Calculated properties

[harmonic transition-state theory on RPBE//rev-vdW-DF2] the reaction Si2H6* → 2 SiH3* on Ni-terminated δ-Ni2Si(100) (axes b < a < c) precovered with 2.9 PF3 per nm², 1.05 nm² cell (remark: the layer rearranges into a higher form than its reference, and a lower one may exist; it may split as it lands; the barrier may be too high, as the path starts above the reactants' lowest state; the saddle has no imaginary mode on a rigid slab; the barrier may be too low, as DFT didn't follow the whole path; an earlier saddle may be higher): decadic logarithm of the forward rate coefficient in s⁻¹ at 200 °C = 1.9, decadic logarithm of the forward rate coefficient in s⁻¹ at 300 °C = 3.8, decadic logarithm of the forward rate coefficient in s⁻¹ at 400 °C = 5.2
[harmonic transition-state theory on rev-vdW-DF2] the reaction Hhfac* → hfac* + H* on Ir(100), Hhfac: hexafluoroacetylacetone (enol), hfac: hexafluoroacetylacetonate (remark: this method missed its lab check on barriers): decadic logarithm of the forward rate coefficient in s⁻¹ at 200 °C = 6.1, decadic logarithm of the forward rate coefficient in s⁻¹ at 300 °C = 7.4, decadic logarithm of the forward rate coefficient in s⁻¹ at 400 °C = 8.3, common logarithm of the rate constant of the back reaction in s⁻¹ per site, at 300 °C and unit coverages = 4.7, log10 of the reactive sticking coefficient at 300 °C = 0.0
[harmonic transition-state theory on r²SCAN+rVV10//rev-vdW-DF2] the reaction Mo(CH2CHCHCH2)3* → Mo(CH2CHCHCH2)2(CH2CHCCH2)* + H* on Mo(110) precovered with 9.1 NH per nm², 1.75 nm² cell (remark: the same calculation in rev-vdW-DF2 missed its lab check on clean surfaces' barriers; an adsorbed state may be short-lived; the layer has a lower arrangement that the search missed; may be too fast, as any rise to the separated fragments isn't counted): decadic logarithm of the forward rate coefficient in s⁻¹ at 200 °C = 8.6, decadic logarithm of the forward rate coefficient in s⁻¹ at 300 °C = 9.4, decadic logarithm of the forward rate coefficient in s⁻¹ at 400 °C = 10.0
[harmonic transition-state theory on r²SCAN+rVV10//rev-vdW-DF2] the reaction Ti(N(CH3)2)4* → Ti(CH3NCH2)(N(CH3)2)3* + H* on Si/Ti-terminated C54-TiSi2(131) (axes a < b < c) (remark: the same calculation in rev-vdW-DF2 missed its lab check on barriers): decadic logarithm of the forward rate coefficient in s⁻¹ at 200 °C = 4.1, decadic logarithm of the forward rate coefficient in s⁻¹ at 300 °C = 5.7, decadic logarithm of the forward rate coefficient in s⁻¹ at 400 °C = 6.8, common logarithm of the rate constant of the back reaction in s⁻¹ per site, at 300 °C and unit coverages = 1.8, log10 of the reactive sticking coefficient at 300 °C = 0.0
[harmonic transition-state theory on RPBE//rev-vdW-DF2] N2H4* dissociation to 2 NH2* on the Ru(10-15) surface covered with 5.9 C2H5 per nm², simulation cell of 1.35 nm² in the surface plane (remark: the layer has a lower arrangement that the search missed; the layer rearranges into a higher form than its reference, and a lower one may exist; the search may have missed a lower arrangement of the layer; the reactant is unbound in this method, so this means little): decadic logarithm of the forward rate coefficient in s⁻¹ at 200 °C = 5.2, decadic logarithm of the forward rate coefficient in s⁻¹ at 300 °C = 6.5, decadic logarithm of the forward rate coefficient in s⁻¹ at 400 °C = 7.4
[harmonic transition-state theory on RPBE//rev-vdW-DF2] the reaction Ni(CH2CHCH)* → Ni* + CH2CHCH* on Ni/Si-terminated NiSi(010) (axes b < a < c): decadic logarithm of the forward rate coefficient in s⁻¹ at 200 °C = 4.5, decadic logarithm of the forward rate coefficient in s⁻¹ at 300 °C = 6.0, decadic logarithm of the forward rate coefficient in s⁻¹ at 400 °C = 7.0, common logarithm of the rate constant of the back reaction in s⁻¹ per site, at 300 °C and unit coverages = 6.7
[harmonic transition-state theory on r²SCAN+rVV10//rev-vdW-DF2] reaction CHCHCHCHCC* + O* → CCHCHCHCC* + OH* on the Rh(100) surface (remark: the same calculation in rev-vdW-DF2 missed its lab check on barriers): log10 k_fwd (s⁻¹ per site, unit coverages) at 200 °C = 3.2, log10 k_fwd (s⁻¹ per site, unit coverages) at 300 °C = 4.8, log10 k_fwd (s⁻¹ per site, unit coverages) at 400 °C = 5.9, common logarithm of the rate constant of the back reaction in s⁻¹ per site, at 300 °C and unit coverages = 3.4
[harmonic transition-state theory on r²SCAN+rVV10//rev-vdW-DF2] the reaction SiHN(CH3)2* → SiN(CH3)2* + H* on Sc/Si-terminated ScSi(010) (axes c < a < b) (remark: the same calculation in rev-vdW-DF2 missed its lab check on barriers): decadic logarithm of the forward rate coefficient in s⁻¹ at 200 °C = 8.6, decadic logarithm of the forward rate coefficient in s⁻¹ at 300 °C = 9.4, decadic logarithm of the forward rate coefficient in s⁻¹ at 400 °C = 10.0, common logarithm of the rate constant of the back reaction in s⁻¹ per site, at 300 °C and unit coverages = 7.3
[harmonic transition-state theory on r²SCAN+rVV10//rev-vdW-DF2] the reaction Al(iPr-amd)I* → AlI* + iPr-amd* on Al-terminated NiAl(100), iPr-amd: N,N'-diisopropylacetamidinate (remark: the same calculation in rev-vdW-DF2 missed its lab check on barriers; DFT didn't follow the whole path): decadic logarithm of the forward rate coefficient in s⁻¹ at 200 °C = 1.5, decadic logarithm of the forward rate coefficient in s⁻¹ at 300 °C = 3.5, decadic logarithm of the forward rate coefficient in s⁻¹ at 400 °C = 4.9, common logarithm of the rate constant of the back reaction in s⁻¹ per site, at 300 °C and unit coverages = -1.1
[harmonic transition-state theory on r²SCAN+rVV10//rev-vdW-DF2] reaction Mo((CH3)3CN)2(N(CH3)2)2* → Mo((CH3)3CN)(N(CH3)2)2* + (CH3)3CN* on Si-terminated tetragonal MoSi2(112) precovered with 2.4 N(CH3)2 per nm², simulation cell of 1.65 nm² in the surface plane (remark: the same calculation in rev-vdW-DF2 missed its lab check on clean surfaces' barriers; the surface itself rearranges; the layer rearranges into a higher form than its reference, and a lower one may exist; may be too fast, as any rise to the separated fragments isn't counted): decadic logarithm of the forward rate coefficient in s⁻¹ at 200 °C = -11.3, decadic logarithm of the forward rate coefficient in s⁻¹ at 300 °C = -7.2, decadic logarithm of the forward rate coefficient in s⁻¹ at 400 °C = -4.3, common logarithm of the reaction probability per surface collision from the gas phase at 300 °C, layer blocking not included = -8.5
[harmonic transition-state theory on optB88-vdW//rev-vdW-DF2] HBr(ads) → Br(ads) + H(ads) on Al3Ta(110) (Al termination) with 7.2 Br nm⁻² preadsorbed, simulation cell of 1.4 nm² in the surface plane (remark: the same calculation in rev-vdW-DF2 missed its lab check on clean surfaces' barriers; the surface itself rearranges; the layer has a lower arrangement that the search missed; may include a further rebuilding of the surface; the saddle is mainly another motion than the bond's breaking): decadic logarithm of the forward rate coefficient in s⁻¹ at 200 °C = 8.5, decadic logarithm of the forward rate coefficient in s⁻¹ at 300 °C = 9.0, decadic logarithm of the forward rate coefficient in s⁻¹ at 400 °C = 9.4
[harmonic transition-state theory on r²SCAN+rVV10//rev-vdW-DF2] the reaction HfNBr3* → HfNBr2* + Br* on Hf/N-terminated HfN(100) (remark: the same calculation in rev-vdW-DF2 missed its lab check on barriers): decadic logarithm of the forward rate coefficient in s⁻¹ at 200 °C = 7.0, decadic logarithm of the forward rate coefficient in s⁻¹ at 300 °C = 8.0, decadic logarithm of the forward rate coefficient in s⁻¹ at 400 °C = 8.7, common logarithm of the rate constant of the back reaction in s⁻¹ per site, at 300 °C and unit coverages = 10.2
[harmonic transition-state theory on r²SCAN+rVV10//rev-vdW-DF2] SiH4* → SiH3* + H* on Co-precovered, Si-terminated CoSi2(111) (5.4 Co/nm²), simulation cell of 1.12 nm² in the surface plane (remark: the same calculation in rev-vdW-DF2 missed its lab check on clean surfaces' barriers; may include the slab's own magnetism; an adsorbed state may be short-lived; it may split as it lands; no saddle was found on the path): decadic logarithm of the forward rate coefficient in s⁻¹ at 200 °C = 13.0, decadic logarithm of the forward rate coefficient in s⁻¹ at 300 °C = 13.1, decadic logarithm of the forward rate coefficient in s⁻¹ at 400 °C = 13.1
[harmonic transition-state theory on r²SCAN+rVV10//rev-vdW-DF2] SiH2I2(ads) → SiHI2(ads) + H(ads) on Si-terminated Mo3Si(110), N(CH3)2-precovered at 3.7 nm⁻², simulation cell of 1.35 nm² in the surface plane (remark: the same calculation in rev-vdW-DF2 missed its lab check on clean surfaces' barriers; the layer rearranges into a higher form than its reference, and a lower one may exist; the search may have missed a lower arrangement of the layer): decadic logarithm of the forward rate coefficient in s⁻¹ at 200 °C = 10.4, decadic logarithm of the forward rate coefficient in s⁻¹ at 300 °C = 10.9, decadic logarithm of the forward rate coefficient in s⁻¹ at 400 °C = 11.2, common logarithm of the rate constant of the back reaction in s⁻¹ per site, at 300 °C and unit coverages = 10.9
[harmonic transition-state theory on r²SCAN+rVV10//rev-vdW-DF2] elementary step Pt(acac)2* + O* → Pt(CH3C(O)CHC(CH2)O)(acac)* + OH* over Pt(111), acac: acetylacetonate (remark: the same calculation in rev-vdW-DF2 missed its lab check on barriers; the barrier may be too low, as DFT didn't follow the whole path): log10 k_fwd (s⁻¹ per site, unit coverages) at 200 °C = 4.0, log10 k_fwd (s⁻¹ per site, unit coverages) at 300 °C = 5.4, log10 k_fwd (s⁻¹ per site, unit coverages) at 400 °C = 6.5, common logarithm of the rate constant of the back reaction in s⁻¹ per site, at 300 °C and unit coverages = 2.8
[harmonic transition-state theory on r²SCAN+rVV10//rev-vdW-DF2] adsorbed CH2CHCH → adsorbed CHCHCH + adsorbed H on η2-CuAl(001) with Al/Cu termination, lattice axes labelled so that b < c < a (remark: the same calculation in rev-vdW-DF2 missed its lab check on barriers): decadic logarithm of the forward rate coefficient in s⁻¹ at 200 °C = 1.6, decadic logarithm of the forward rate coefficient in s⁻¹ at 300 °C = 3.5, decadic logarithm of the forward rate coefficient in s⁻¹ at 400 °C = 4.9, common logarithm of the rate constant of the back reaction in s⁻¹ per site, at 300 °C and unit coverages = 5.5